Computed values

RbTlCoBr4 in P21/m
functional: r2SCAN+U+rVV10
sizes of spin moments (with spin-orbit coupling, Co): 2.58 μB

orthorhombic EuAu3In3 in Pmmn
functional: DFT-r2SCAN
sizes of spin moments (with spin-orbit coupling, Eu): 6.81 μB

CoAuTe4 in P2/m
functional: r2SCAN+rVV10
sizes of spin moments (with spin-orbit coupling, Co): 0.28 μB
net spin moment (with spin-orbit coupling): 0.16 μB per formula unit

monoclinic Cu2MnSnTe3S in Cm
functional: r2SCAN+rVV10
sizes of spin moments (with spin-orbit coupling, Mn): 4.12 μB

tetragonal RaCeMn2O5 in P4/mmm
functional: r2SCAN+U
sizes of spin moments (with spin-orbit coupling, Ce): 0.67 μB
sizes of spin moments (with spin-orbit coupling, Mn): 3.82 μB
net spin moment (with spin-orbit coupling): 0.67 μB per formula unit

orthorhombic Pd5Au in Cmmm
functional: DFT-r2SCAN
sizes of spin moments (with spin-orbit coupling, Pd): 0.25 μB
net spin moment (with spin-orbit coupling): 1.19 μB per formula unit

monoclinic Sc2PuBr6 in C2/m
functional: r2SCAN+rVV10
sizes of spin moments (with spin-orbit coupling, Sc): 0.51 μB
sizes of spin moments (with spin-orbit coupling, Pu): 5.09 μB

tetragonal Ni2Pt9In in P4/mmm
functional: DFT-r2SCAN
sizes of spin moments (with spin-orbit coupling, Ni): 1.01 μB

monoclinic Cs4PuCl7 in C2/m
functional: r2SCAN+rVV10
sizes of spin moments (with spin-orbit coupling, Pu): 4.51 μB
net spin moment (with spin-orbit coupling): 4.86 μB per formula unit

monoclinic K2Np2PuSe6 in C2/m
functional: r2SCAN+rVV10
sizes of spin moments (with spin-orbit coupling, Np): 3.36 μB
sizes of spin moments (with spin-orbit coupling, Pu): 4.46 μB
net spin moment (with spin-orbit coupling): 11.60 μB per formula unit

Ag2MnPuO6 in R-3
functional: DFT-r2SCAN
sizes of spin moments (with spin-orbit coupling, Mn): 2.56 μB
sizes of spin moments (with spin-orbit coupling, Pu): 2.17 μB
net spin moment (with spin-orbit coupling): 4.90 μB per formula unit

orthorhombic CoGa2TeO8 in Cmmm
functional: r2SCAN+U
sizes of spin moments (with spin-orbit coupling, Co): 0.81 μB